Computed values

Cu7Rh in P-6m2
functional: DFT (r2SCAN)
unit cell dimension a: 4.067 Å
lattice parameter c: 7.285 Å
mass density: 8.716 g/cm3
mean nearest-neighbour distance: 2.363 Å
d_min(Cu–first shell): 2.348 Å
d_max from Cu to its first coordination shell: 2.654 Å

Ga2In5PSb6 in R3m, biaxially strained by +2% in the (0001) plane
functional: DFT (r2SCAN)
unit cell dimension a: 4.578 Å
lattice parameter c: 76.22 Å
mass density: 5.311 g/cm3
mean nearest-neighbour distance: 2.723 Å
d_min(In–first shell): 2.729 Å
d_max from In to its first coordination shell: 2.848 Å

BiInSe2 in C2/c
functional: DFT (r2SCAN)
unit cell dimension a: 17.89 Å
lattice constant b: 3.817 Å
lattice parameter c: 6.917 Å
mass density: 7.001 g/cm3
mean nearest-neighbour distance: 2.737 Å
angle β between the conventional lattice vectors a and c: 104.6 °

HgCsNO3Cl2 in P6_3/mmc
functional: DFT (r2SCAN)
unit cell dimension a: 5.936 Å
lattice parameter c: 11.42 Å
mass density: 4.446 g/cm3
mean nearest-neighbour distance: 1.934 Å
d_min(Cl–first shell): 2.314 Å
d_max from Cl to its first coordination shell: 2.314 Å

TiGaCr3Se8 in R3m, parallel spin configuration
functional: DFT (PBEsol)
unit cell dimension a: 7.296 Å
lattice parameter c: 17.58 Å
mass density: 5.566 g/cm3
mean nearest-neighbour distance: 2.431 Å

AlMoV2 in P4_2/mmc, under uniaxial strain of -0.5% in the [110] direction
functional: DFT (r2SCAN)
unit cell dimension a: 4.803 Å
lattice parameter c: 4.929 Å
mass density: 6.566 g/cm3
mean nearest-neighbour distance: 2.477 Å
d_min(Mo–first shell): 2.464 Å
d_max from Mo to its first coordination shell: 2.963 Å

CrLa2MgO6 in R-3, biaxially strained by +0.8% in the (0001) plane
functional: DFT (r2SCAN)
unit cell dimension a: 5.574 Å
lattice parameter c: 13.22 Å
mass density: 6.304 g/cm3
mean nearest-neighbour distance: 2.036 Å
d_min(O–first shell): 1.922 Å
d_max from O to its first coordination shell: 2.044 Å

AlAu8 in C2/m
functional: DFT (PBEsol)
unit cell dimension a: 9.505 Å
lattice constant b: 8.643 Å
lattice parameter c: 4.129 Å
mass density: 17.38 g/cm3
mean nearest-neighbour distance: 2.814 Å
angle β between the conventional lattice vectors a and c: 115.4 °

Al2MoTi3 in Cmmm, biaxially strained by -3% in the (100) plane
functional: DFT (r2SCAN)
unit cell dimension a: 4.611 Å
lattice constant b: 13.17 Å
lattice parameter c: 6.052 Å
mass density: 5.304 g/cm3
mean nearest-neighbour distance: 2.641 Å
d_min(Mo–first shell): 2.614 Å

Hg2Cd4SeSTe4 in C222, biaxially strained by +1% in the (001) plane
functional: hybrid DFT (HSE06)
unit cell dimension a: 6.462 Å
lattice constant b: 19.23 Å
lattice parameter c: 6.314 Å
mass density: 6.231 g/cm3
mean nearest-neighbour distance: 2.725 Å
d_min(Se–first shell): 2.712 Å

Pt2Sn2TaSe10 in P-3m1, under uniaxial strain of -0.8% in the [1-100] direction
functional: r2SCAN+D3(BJ)
unit cell dimension a: 3.698 Å
lattice parameter c: 29.50 Å
mass density: 7.560 g/cm3
mean nearest-neighbour distance: 2.598 Å
d_min(Sn–first shell): 2.675 Å
d_max from Sn to its first coordination shell: 2.684 Å

Ta3SBr7 in Cm, -3% uniaxial strain along [010]
functional: r2SCAN+D3(BJ)
unit cell dimension a: 12.37 Å
lattice constant b: 6.875 Å
lattice parameter c: 8.803 Å
mass density: 6.947 g/cm3
mean nearest-neighbour distance: 2.543 Å
d_min(Ta–first shell): 2.389 Å

Ni4Pt3Mn in P4/mmm, biaxially strained by -0.5% in the (001) plane
functional: DFT (PBEsol)
remark: not the ground state
unit cell dimension a: 2.671 Å
lattice parameter c: 14.02 Å
mass density: 14.52 g/cm3
mean nearest-neighbour distance: 2.556 Å
d_min(Pt–first shell): 2.598 Å
d_max from Pt to its first coordination shell: 2.671 Å

Al4FeMn3 in P4/mmm, under uniaxial strain of -4.5% in the [001] direction
functional: DFT (PBEsol)
unit cell dimension a: 2.887 Å
lattice parameter c: 11.64 Å
mass density: 5.624 g/cm3
mean nearest-neighbour distance: 2.489 Å
d_min(Fe–first shell): 2.442 Å
d_max from Fe to its first coordination shell: 2.442 Å

Ba2PdNiSb2 in P-6m2, +2.4% biaxial strain in the (0001) plane
functional: DFT (PBEsol)
unit cell dimension a: 4.573 Å
lattice parameter c: 9.578 Å
mass density: 6.540 g/cm3
mean nearest-neighbour distance: 2.947 Å
d_min(Pd–first shell): 2.640 Å
d_max from Pd to its first coordination shell: 2.640 Å

MoCs2Br5I in I4mm
functional: DFT (PBEsol)
unit cell dimension a: 7.675 Å
lattice parameter c: 10.54 Å
mass density: 4.750 g/cm3
mean nearest-neighbour distance: 2.833 Å
d_min(Cs–first shell): 3.781 Å
d_max from Cs to its first coordination shell: 3.839 Å